Computed values

| formula | space group | method | result |
|---|---|---|---|
| Al5Au3Zr2 | Cmc21, No. 36 | r2SCAN | mean Bader charge (Zr) 1.46 e; mean Bader charge (Au) -3.43 e; mean Bader charge (Al) 1.47 e |
| NiMnTa | Imma, No. 74 | r2SCAN | mean Bader charge (Ta) 0.79 e; mean Bader charge (Mn) -0.02 e; mean Bader charge (Ni) -0.77 e |
| Ag4Sb3Se8 | R-3m, No. 166 | r²SCAN+rVV10 | mean Bader charge (Ag) 0.38 e; mean Bader charge (Sb) 1.09 e; mean Bader charge (Se) -0.60 e |
| GaCr2V | Ama2, No. 40 | r2SCAN | mean Bader charge (V) 0.56 e; mean Bader charge (Cr) 0.17 e; mean Bader charge (Ga) -0.91 e |
| Hf2Te3 | P-1, No. 2 | r²SCAN+rVV10 | mean Bader charge (Hf) 1.57 e; mean Bader charge (Te) -1.05 e |
| rock-salt NaCl | Fm-3m | r2SCAN | mean Bader charge (Na) 0.88 e; mean Bader charge (Cl) -0.88 e |
| ZnLuRbTe2S | Cmcm, No. 63 | r²SCAN+rVV10 | mean Bader charge (Rb) 0.80 e; mean Bader charge (Lu) 1.86 e; mean Bader charge (Zn) 0.69 e; mean Bader charge (Te) -1.07 e; mean Bader charge (S) -1.23 e |
| ZnAuTi | P-62m, No. 189 | r2SCAN | mean Bader charge (Ti) 1.40 e; mean Bader charge (Au) -1.44 e; mean Bader charge (Zn) 0.04 e |
| MnPrSi | P4/nmm, No. 129 | r2SCAN | mean Bader charge (Pr) 1.21 e; mean Bader charge (Mn) 0.37 e; mean Bader charge (Si) -1.57 e |
| Ti6Sb2P | P-62m | r2SCAN | mean Bader charge (Ti) 1.00 e; mean Bader charge (Sb) -1.79 e; mean Bader charge (P) -2.42 e |
| C7H6N2O3S2 | C2/c, No. 15 | r²SCAN+rVV10 | mean Bader charge (C) 0.18 e; mean Bader charge (H) 0.32 e; mean Bader charge (O) -1.41 e; mean Bader charge (N) -1.35 e; mean Bader charge (S) 1.88 e |
| Ca3Ni2Zn4 | C2/m | r2SCAN | mean Bader charge (Ca) 1.34 e; mean Bader charge (Ni) -0.75 e; mean Bader charge (Zn) -0.63 e |
| Ni15Sb4As | P4/mmm | r2SCAN | mean Bader charge (Ni) -0.07 e; mean Bader charge (Sb) 0.31 e; mean Bader charge (As) -0.20 e |
| Cr3H9S2O15 | P1 | r²SCAN+U+rVV10 | mean Bader charge (Cr) 1.96 e; mean Bader charge (H) 0.64 e; mean Bader charge (S) 4.09 e; mean Bader charge (O) -1.32 e |
| PuMg2Ba3O9 | P-3m1, No. 164 | r2SCAN | mean Bader charge (Ba) 1.59 e; mean Bader charge (Mg) 1.75 e; mean Bader charge (Pu) 2.67 e; mean Bader charge (O) -1.22 e |
| YCa12Sr3 | P4/mmm, No. 123 | r2SCAN | mean Bader charge (Sr) 0.85 e; mean Bader charge (Ca) 0.09 e; mean Bader charge (Y) -3.57 e |
| Pd4Hf3P3 | Pnma, No. 62 | r2SCAN | mean Bader charge (Hf) 1.74 e; mean Bader charge (Pd) -0.49 e; mean Bader charge (P) -1.09 e |
| ThRb2Si3O9 | P63/m, No. 176 | r2SCAN | mean Bader charge (Rb) 0.89 e; mean Bader charge (Th) 2.89 e; mean Bader charge (Si) 3.32 e; mean Bader charge (O) -1.63 e |
| SnEu2Sr2F10 | I4/mmm, No. 139 | r2SCAN | mean Bader charge (Sr) 1.72 e; mean Bader charge (Eu) 1.75 e; mean Bader charge (Sn) 1.61 e; mean Bader charge (F) -0.85 e |
| K2PuBr6 | C2/m | r²SCAN+U | mean Bader charge (K) 0.88 e; mean Bader charge (Pu) 2.09 e; mean Bader charge (Br) -0.64 e |
| ScFe2Ga2C | P4/mmm | r2SCAN | mean Bader charge (Sc) 1.55 e; mean Bader charge (Fe) 0.32 e; mean Bader charge (Ga) -0.43 e; mean Bader charge (C) -1.33 e |
| Rh5Si3 | Pbam, No. 55 | r2SCAN | mean Bader charge (Rh) -0.65 e; mean Bader charge (Si) 1.08 e |
| CdTlNa2F8 | Pmmm, No. 47 | r2SCAN | mean Bader charge (Na) 0.91 e; mean Bader charge (Tl) 1.98 e; mean Bader charge (Cd) 1.60 e; mean Bader charge (F) -0.68 e |
| MnFe2Sb | Fm-3m, No. 225 | r2SCAN | mean Bader charge (Fe) -0.06 e; mean Bader charge (Mn) 0.46 e; mean Bader charge (Sb) -0.34 e |